ordered Sr0.5Ca0.5Hg2Bi2 (P2/m); GGA-PBEsol; Hg-site bond distance averaged over the first neighbor shell: 3.224 Å